Simulation summary

According to r2SCAN shifted to the HSE06 gap, Mg6CrN5 (P63/mcm) has a calculated onset–gap separation (E_onset − E_gap) of 0.10 eV, a direct absorption onset at α = 10 μm⁻¹ of 3.40 eV, a direct contribution to the absorption coefficient at 589 nm of 0.00 per μm and a theoretical maximum power conversion efficiency of a 0.5 μm thick solar cell from direct absorption of 8.9 %. According to r²SCAN, Sc4SnC2Sb (P-6m2) has a width of the photon-energy range with hyperbolic dispersion of 0.32 eV and a mean imaginary dielectric constant ε₂ due to interband transitions at wavelengths of 800 to 2500 nm of 22. At the r²SCAN level, trigonal Mg7In2 (#162) shows an E_form of -0.05 eV per atom. At the r²SCAN level, tetragonal NdCoAsO (#129) shows a neodymium 5d density of states at the Fermi energy per eV per neodymium atom of 0.098, a cobalt 3d density of states at the Fermi energy per eV per cobalt atom of 0.48, an arsenic 4s density of states at the Fermi energy per eV per arsenic atom of 0.006, an arsenic 4p density of states at the Fermi energy per eV per arsenic atom of 0.26 and an oxygen 2p density of states at the Fermi energy per eV per oxygen atom of 0.029.